Computed values

Within PBEsol on r²SCAN+rVV10 geometries, rutile-phase TiO2 doped substitutionally with 1 Er in place of Ti and interstitially with 1 H per 8 formula units (minimum-energy configuration among those examined, no residual stress, sp. gr. P1, rutile parent-cell axes (a ≤ b)) (remark: not checked against measurements) is found to have an average titanium Born charge along a of 5.64 e, a bb component of the Born effective charge tensor averaged over Ti sites of 5.77 e, a Born effective charge along c averaged over all Ti ions of 6.73 e, an average erbium Born charge along a of 4.21 e, a bb component of the Born effective charge tensor averaged over Er sites of 4.36 e and a Born effective charge along c averaged over all Er ions of 5.01 e.
perovskite BaTiO3 with 3 Ca for Ba in 8 formula units (one quasi-random cell, stress-free, space group Pmm2, pseudocubic axes a ≤ b ≤ c) was studied in PBEsol on r²SCAN+rVV10 geometries (remark: not checked against measurements), where its average titanium Born charge along a equals 6.84 e, its bb component of the Born effective charge tensor averaged over Ti sites equals 6.86 e, its Born effective charge along c averaged over all Ti ions equals 5.44 e, its average oxygen Born charge along a equals -3.16 e, its bb component of the Born effective charge tensor averaged over O sites equals -3.17 e and its Born effective charge along c averaged over all O ions equals -2.74 e.
rutile-structured TiO2 with 2 yttrium substituted for titanium and 1 missing oxygen atom per 8 formula units (lowest-energy configuration found, (110) film epitaxially strained to MoO2, space group P1, axes of the ideal rutile cell with a ≤ b) was studied in PBEsol on r²SCAN+rVV10 geometries (remark: not checked against measurements; the rutile cell is partly reconstructed; functionals give different space groups; for one orientation of the dopants), where its average titanium Born charge along a equals 4.40 e, its bb component of the Born effective charge tensor averaged over Ti sites equals 4.62 e, its Born effective charge along c averaged over all Ti ions equals 5.64 e, its average yttrium Born charge along a equals 3.94 e, its bb component of the Born effective charge tensor averaged over Y sites equals 3.98 e and its Born effective charge along c averaged over all Y ions equals 3.70 e.
the rutile modification of TiO2 ((111) thin film, -2% in-plane biaxial strain, C2/m structure, parent rutile axes a ≤ b) was studied in PBEsol on r²SCAN+rVV10 geometries (remark: not checked against measurements), where its average titanium Born charge along a equals 6.43 e, its bb component of the Born effective charge tensor averaged over Ti sites equals 6.43 e, its Born effective charge along c averaged over all Ti ions equals 7.56 e, its average oxygen Born charge along a equals -3.22 e, its bb component of the Born effective charge tensor averaged over O sites equals -3.22 e and its Born effective charge along c averaged over all O ions equals -3.78 e.
Within PBEsol on r²SCAN+rVV10 geometries, rutile TiO2 with 3 Sc for Ti and 1 interstitial Sc in 16 formula units (lowest arrangement found, stress-free, space group P1, the ideal rutile cell's axes a ≤ b) (remark: not checked against measurements; the rutile cell can't hold a distortion that may lower it) is found to have an average titanium Born charge along a of 5.19 e, a bb component of the Born effective charge tensor averaged over Ti sites of 5.16 e, a Born effective charge along c averaged over all Ti ions of 6.57 e, an average scandium Born charge along a of 4.43 e, a bb component of the Born effective charge tensor averaged over Sc sites of 4.27 e and a Born effective charge along c averaged over all Sc ions of 4.84 e.
Within PBEsol on r²SCAN+rVV10 geometries, rutile TiO2 with 1 Sn for Ti in 8 formula units ((110) film at -2% biaxial strain, space group C2/m, the ideal rutile cell's axes a ≤ b) (remark: not checked against measurements) is found to have an average titanium Born charge along a of 5.92 e, a bb component of the Born effective charge tensor averaged over Ti sites of 5.92 e, a Born effective charge along c averaged over all Ti ions of 7.24 e, an average tin Born charge along a of 4.72 e, a bb component of the Born effective charge tensor averaged over Sn sites of 4.72 e and a Born effective charge along c averaged over all Sn ions of 5.17 e.
rutile TiO2 with 2 In for Ti and 2 Ta for Ti in 8 formula units (lowest arrangement found, stress-free, space group Ima2, the ideal rutile cell's axes a ≤ b) was studied in PBEsol on r²SCAN+rVV10 geometries (remark: not checked against measurements), where its average titanium Born charge along a equals 6.13 e, its bb component of the Born effective charge tensor averaged over Ti sites equals 6.13 e, its Born effective charge along c averaged over all Ti ions equals 6.44 e, its average tantalum Born charge along a equals 6.59 e, its bb component of the Born effective charge tensor averaged over Ta sites equals 6.59 e and its Born effective charge along c averaged over all Ta ions equals 8.64 e.
Within PBEsol on r²SCAN+rVV10 geometries, anatase TiO2 with 1 Zn for Ti and 1 O vacancy in 16 formula units (lowest arrangement found, stress-free, space group Pm, the ideal anatase cell's axes a ≤ b) (remark: not checked against measurements) is found to have an average titanium Born charge along a of 6.45 e, a bb component of the Born effective charge tensor averaged over Ti sites of 6.01 e, a Born effective charge along c averaged over all Ti ions of 5.60 e, an average zinc Born charge along a of 2.75 e, a bb component of the Born effective charge tensor averaged over Zn sites of 1.93 e and a Born effective charge along c averaged over all Zn ions of 2.84 e.
Sc-doped anatase TiO2 with 2 Sc on the Ti sublattice and 2 H at interstitial sites per 8 f.u. (most stable ordering identified (P-1), optimized at zero stress, undistorted anatase axes labeled so that a ≤ b) was studied in PBEsol on r²SCAN+rVV10 geometries (remark: not checked against measurements), where its average titanium Born charge along a equals 5.77 e, its bb component of the Born effective charge tensor averaged over Ti sites equals 6.35 e, its Born effective charge along c averaged over all Ti ions equals 4.83 e, its average scandium Born charge along a equals 3.94 e, its bb component of the Born effective charge tensor averaged over Sc sites equals 4.59 e and its Born effective charge along c averaged over all Sc ions equals 4.49 e.
Within PBEsol on r²SCAN+rVV10 geometries, anatase TiO2 with 2 La for Ti and 2 interstitial H in 8 formula units (lowest arrangement found, stress-free, space group P-1, the ideal anatase cell's axes a ≤ b) (remark: not checked against measurements; the anatase cell is partly reconstructed) is found to have an average titanium Born charge along a of 5.76 e, a bb component of the Born effective charge tensor averaged over Ti sites of 5.42 e, a Born effective charge along c averaged over all Ti ions of 4.63 e, an average lanthanum Born charge along a of 4.78 e, a bb component of the Born effective charge tensor averaged over La sites of 4.28 e and a Born effective charge along c averaged over all La ions of 4.81 e.
Within PBEsol on r²SCAN+rVV10 geometries, the rutile modification of TiO2 (film orientation: (111), imposed fraction of misfit to WO2: 50%, space group: C2/c, axes: ideal rutile with a ≤ b) (remark: not checked against measurements) is found to have an average titanium Born charge along a of 5.76 e, a bb component of the Born effective charge tensor averaged over Ti sites of 5.76 e, a Born effective charge along c averaged over all Ti ions of 7.46 e, an average oxygen Born charge along a of -2.88 e, a bb component of the Born effective charge tensor averaged over O sites of -2.88 e and a Born effective charge along c averaged over all O ions of -3.73 e.
(Y, Ta) co-doped anatase TiO2 (1 Y_Ti + 1 Ta_Ti in 16 f.u.) (most favorable arrangement found, P1 symmetry, no external stress, a ≤ b in the ideal anatase frame) was studied in PBEsol on r²SCAN+rVV10 geometries (remark: not checked against measurements), where its average titanium Born charge along a equals 6.29 e, its bb component of the Born effective charge tensor averaged over Ti sites equals 6.36 e, its Born effective charge along c averaged over all Ti ions equals 5.50 e, its average yttrium Born charge along a equals 4.34 e, its bb component of the Born effective charge tensor averaged over Y sites equals 4.35 e and its Born effective charge along c averaged over all Y ions equals 4.20 e.
anatase TiO2 with 1 Sr for Ti and 2 Ta for Ti in 8 formula units (lowest arrangement found, stress-free, space group P1, the ideal anatase cell's axes a ≤ b) was studied in PBEsol on r²SCAN+rVV10 geometries (remark: not checked against measurements), where its average titanium Born charge along a equals 5.86 e, its bb component of the Born effective charge tensor averaged over Ti sites equals 6.05 e, its Born effective charge along c averaged over all Ti ions equals 5.28 e, its average tantalum Born charge along a equals 7.67 e, its bb component of the Born effective charge tensor averaged over Ta sites equals 7.24 e and its Born effective charge along c averaged over all Ta ions equals 6.52 e.
rutile-structured TiO2 with Ti-site Si substitution (1 in 8 f.u.) ((110) thin film, -2% in-plane biaxial strain, C2/m structure, parent rutile axes a ≤ b) was studied in PBEsol on r²SCAN+rVV10 geometries (remark: not checked against measurements; for one orientation of the dopants), where its average titanium Born charge along a equals 5.64 e, its bb component of the Born effective charge tensor averaged over Ti sites equals 5.64 e, its Born effective charge along c averaged over all Ti ions equals 7.01 e, its average silicon Born charge along a equals 4.65 e, its bb component of the Born effective charge tensor averaged over Si sites equals 4.65 e and its Born effective charge along c averaged over all Si ions equals 5.27 e.
Within PBEsol on r²SCAN+rVV10 geometries, anatase TiO2 with 2 In for Ti and 1 Mo for Ti in 8 formula units (lowest arrangement found, stress-free, space group P1, the ideal anatase cell's axes a ≤ b) (remark: not checked against measurements) is found to have an average titanium Born charge along a of 6.02 e, a bb component of the Born effective charge tensor averaged over Ti sites of 6.33 e, a Born effective charge along c averaged over all Ti ions of 5.10 e, an average indium Born charge along a of 4.10 e, a bb component of the Born effective charge tensor averaged over In sites of 3.90 e and a Born effective charge along c averaged over all In ions of 3.87 e.
Within PBEsol on r²SCAN+rVV10 geometries, a (111) superlattice of perovskite SrTiO3 and CaTiO3 (3 and 1 cation planes in turn, stress-free, space group P1, pseudocubic axes a ≤ b ≤ c) (remark: not checked against measurements) is found to have an average titanium Born charge along a of 6.90 e, a bb component of the Born effective charge tensor averaged over Ti sites of 6.89 e, a Born effective charge along c averaged over all Ti ions of 6.92 e, an average oxygen Born charge along a of -3.14 e, a bb component of the Born effective charge tensor averaged over O sites of -3.14 e and a Born effective charge along c averaged over all O ions of -3.15 e.
rutile-structured TiO2 with Ti-site C substitution (1 in 8 f.u.) (stress-free, space group Cm, the ideal rutile cell's axes a ≤ b) was studied in PBEsol on r²SCAN+rVV10 geometries (remark: not checked against measurements), where its average titanium Born charge along a equals 5.32 e, its bb component of the Born effective charge tensor averaged over Ti sites equals 5.69 e, its Born effective charge along c averaged over all Ti ions equals 7.07 e, its average carbon Born charge along a equals 3.72 e, its bb component of the Born effective charge tensor averaged over C sites equals 0.77 e and its Born effective charge along c averaged over all C ions equals 3.99 e.
rutile-structured TiO2 with 1 lead substituted for titanium and 1 missing oxygen atom per 16 formula units (energetically most favorable arrangement found, stress-free monoclinic cell (Cm), referred to ideal rutile axes with a ≤ b) was studied in PBEsol on r²SCAN+rVV10 geometries (remark: not checked against measurements; the rutile cell is partly reconstructed; the rutile cell can't hold a distortion that may lower it), where its average titanium Born charge along a equals 5.78 e, its bb component of the Born effective charge tensor averaged over Ti sites equals 5.78 e, its Born effective charge along c averaged over all Ti ions equals 7.13 e, its average lead Born charge along a equals 4.05 e, its bb component of the Born effective charge tensor averaged over Pb sites equals 4.05 e and its Born effective charge along c averaged over all Pb ions equals 3.10 e.
perovskite SrTiO3 with 7 Sn for Ti in 8 formula units (one quasi-random cell, stress-free, space group P-1, pseudocubic axes a ≤ b ≤ c) was studied in PBEsol on r²SCAN+rVV10 geometries (remark: not checked against measurements), where its average titanium Born charge along a equals 5.93 e, its bb component of the Born effective charge tensor averaged over Ti sites equals 5.89 e, its Born effective charge along c averaged over all Ti ions equals 5.95 e, its average oxygen Born charge along a equals -2.36 e, its bb component of the Born effective charge tensor averaged over O sites equals -2.37 e and its Born effective charge along c averaged over all O ions equals -2.38 e.
Within PBEsol on r²SCAN+rVV10 geometries, Ruddlesden-Popper Sr2TiO4 with 2 Sr replaced by Pb per 4 formula units (lowest arrangement found, stress-free, space group P-1, the ideal Ruddlesden-Popper cell's axes a ≤ b) (remark: not checked against measurements) is found to have an average titanium Born charge along a of 7.02 e, a bb component of the Born effective charge tensor averaged over Ti sites of 6.66 e, a Born effective charge along c averaged over all Ti ions of 5.16 e, an average oxygen Born charge along a of -3.07 e, a bb component of the Born effective charge tensor averaged over O sites of -2.96 e and a Born effective charge along c averaged over all O ions of -2.75 e.
Within PBEsol on r²SCAN+rVV10 geometries, perovskite-type SrTiO3 in which tin replaces 2 of the titanium atoms in 8 formula units (one quasi-random cell, stress-free, space group Cmc21, pseudocubic axes a ≤ b ≤ c) (remark: not checked against measurements; its symmetry isn't settled) is found to have an average titanium Born charge along a of 6.57 e, a bb component of the Born effective charge tensor averaged over Ti sites of 6.61 e, a Born effective charge along c averaged over all Ti ions of 6.61 e, an average oxygen Born charge along a of -2.84 e, a bb component of the Born effective charge tensor averaged over O sites of -2.93 e and a Born effective charge along c averaged over all O ions of -2.93 e.
a CaTiO3-based perovskite alloy with 2 La on the Ca sublattice and 2 Al on the Ti sublattice per 8 formula units (one special quasirandom structure, stress-free, space group P1, pseudo-cubic axes ordered a ≤ b ≤ c) was studied in PBEsol on r²SCAN+rVV10 geometries (remark: not checked against measurements), where its average titanium Born charge along a equals 6.24 e, its bb component of the Born effective charge tensor averaged over Ti sites equals 6.23 e, its Born effective charge along c averaged over all Ti ions equals 6.63 e, its average aluminum Born charge along a equals 3.85 e, its bb component of the Born effective charge tensor averaged over Al sites equals 3.84 e and its Born effective charge along c averaged over all Al ions equals 2.97 e.
Within PBEsol on r²SCAN+rVV10 geometries, anatase TiO2 with 1 Al for Ti and 1 Ta for Ti in 8 formula units (lowest arrangement found, stress-free, space group P-42m, the ideal anatase cell's axes a ≤ b) (remark: not checked against measurements) is found to have an average titanium Born charge along a of 6.52 e, a bb component of the Born effective charge tensor averaged over Ti sites of 6.52 e, a Born effective charge along c averaged over all Ti ions of 5.34 e, an average aluminum Born charge along a of 3.59 e, a bb component of the Born effective charge tensor averaged over Al sites of 3.59 e and a Born effective charge along c averaged over all Al ions of 3.78 e.
Within PBEsol on r²SCAN+rVV10 geometries, (Al, Sb) co-doped anatase TiO2 (2 Al_Ti + 2 Sb_Ti in 8 f.u.) (most stable ordering identified (C2/m), optimized at zero stress, undistorted anatase axes labeled so that a ≤ b) (remark: not checked against measurements) is found to have an average titanium Born charge along a of 6.26 e, a bb component of the Born effective charge tensor averaged over Ti sites of 6.32 e, a Born effective charge along c averaged over all Ti ions of 4.60 e, an average aluminum Born charge along a of 3.27 e, a bb component of the Born effective charge tensor averaged over Al sites of 3.41 e and a Born effective charge along c averaged over all Al ions of 3.56 e.
Within PBEsol on r²SCAN+rVV10 geometries, (Ga, V) co-doped rutile TiO2 with 1 Ga and 1 V on Ti sites in 8 formula units (minimum-energy configuration among those examined, no residual stress, sp. gr. P1, rutile parent-cell axes (a ≤ b)) (remark: not checked against measurements) is found to have an average titanium Born charge along a of 5.73 e, a bb component of the Born effective charge tensor averaged over Ti sites of 5.68 e, a Born effective charge along c averaged over all Ti ions of 7.00 e, an average vanadium Born charge along a of 5.09 e, a bb component of the Born effective charge tensor averaged over V sites of 6.32 e and a Born effective charge along c averaged over all V ions of 6.33 e.
Ruddlesden-Popper Sr2TiO4 with 2 Ti replaced by Sn per 4 formula units (lowest arrangement found, stress-free, space group Cmmm, the ideal Ruddlesden-Popper cell's axes a ≤ b) was studied in PBEsol on r²SCAN+rVV10 geometries (remark: not checked against measurements; its symmetry isn't settled), where its average titanium Born charge along a equals 5.87 e, its bb component of the Born effective charge tensor averaged over Ti sites equals 5.87 e, its Born effective charge along c averaged over all Ti ions equals 5.39 e, its average oxygen Born charge along a equals -2.54 e, its bb component of the Born effective charge tensor averaged over O sites equals -2.54 e and its Born effective charge along c averaged over all O ions equals -2.50 e.
Within PBEsol on r²SCAN+rVV10 geometries, rutile-structured TiO2 with 2 lanthanum substituted for titanium and 1 missing oxygen atom per 8 formula units (lowest-energy configuration found, (101) film coherently strained to MoO2, space group P1, ideal rutile axes) (remark: not checked against measurements; the rutile cell is probably only metastable; the rutile cell is partly reconstructed; for one orientation of the dopants) is found to have an average titanium Born charge along a of 4.71 e, a bb component of the Born effective charge tensor averaged over Ti sites of 4.74 e, a Born effective charge along c averaged over all Ti ions of 5.36 e, an average lanthanum Born charge along a of 4.35 e, a bb component of the Born effective charge tensor averaged over La sites of 4.35 e and a Born effective charge along c averaged over all La ions of 4.74 e.
Within PBEsol on r²SCAN+rVV10 geometries, perovskite-type SrTiO3 in which calcium replaces 4 of the strontium atoms in 8 formula units (one special quasirandom structure, (001) film biaxially strained by +1%, Pm phase, pseudocubic a ≤ b) (remark: not checked against measurements; for one orientation of the dopants) is found to have an average titanium Born charge along a of 5.80 e, a bb component of the Born effective charge tensor averaged over Ti sites of 6.46 e, a Born effective charge along c averaged over all Ti ions of 6.84 e, an average oxygen Born charge along a of -2.79 e, a bb component of the Born effective charge tensor averaged over O sites of -3.01 e and a Born effective charge along c averaged over all O ions of -3.12 e.
Within PBEsol on r²SCAN+rVV10 geometries, a periodic (100) heterostructure of rutile-structured TiO2 and SiO2 (m = 1 and n = 3 cation layers, stress σ = 0, SG P2/m, parent rutile basis) (remark: not checked against measurements) is found to have an average titanium Born charge along a of 3.65 e, a bb component of the Born effective charge tensor averaged over Ti sites of 4.40 e, a Born effective charge along c averaged over all Ti ions of 7.65 e, an average silicon Born charge along a of 4.44 e, a bb component of the Born effective charge tensor averaged over Si sites of 4.18 e and a Born effective charge along c averaged over all Si ions of 4.12 e.
Within PBEsol on r²SCAN+rVV10 geometries, (Ga, P) co-doped rutile TiO2 with 1 Ga and 1 P on Ti sites in 8 formula units (energetically most favorable arrangement found, stress-free monoclinic cell (Cm), referred to ideal rutile axes with a ≤ b) (remark: not checked against measurements; functionals give different space groups) is found to have an average titanium Born charge along a of 5.56 e, a bb component of the Born effective charge tensor averaged over Ti sites of 5.56 e, a Born effective charge along c averaged over all Ti ions of 7.16 e, an average phosphorus Born charge along a of 5.26 e, a bb component of the Born effective charge tensor averaged over P sites of 5.26 e and a Born effective charge along c averaged over all P ions of 5.44 e.
rutile-structured TiO2 with Ti-site Ce substitution (3 in 8 f.u.) (one quasi-random supercell, fully relaxed lattice, C2 symmetry, parent rutile axes a ≤ b) was studied in PBEsol on r²SCAN+rVV10 geometries (remark: not checked against measurements), where its average titanium Born charge along a equals 5.13 e, its bb component of the Born effective charge tensor averaged over Ti sites equals 5.13 e, its Born effective charge along c averaged over all Ti ions equals 6.89 e, its average cerium Born charge along a equals 5.44 e, its bb component of the Born effective charge tensor averaged over Ce sites equals 5.44 e and its Born effective charge along c averaged over all Ce ions equals 6.75 e.
Within PBEsol on r²SCAN+rVV10 geometries, (Al, Sb) co-doped rutile TiO2 with 1 Al and 1 Sb on Ti sites in 16 formula units (lowest arrangement found, stress-free, space group Fmm2, the ideal rutile cell's axes a ≤ b) (remark: not checked against measurements) is found to have an average titanium Born charge along a of 6.02 e, a bb component of the Born effective charge tensor averaged over Ti sites of 6.02 e, a Born effective charge along c averaged over all Ti ions of 7.47 e, an average antimony Born charge along a of 5.89 e, a bb component of the Born effective charge tensor averaged over Sb sites of 5.89 e and a Born effective charge along c averaged over all Sb ions of 5.37 e.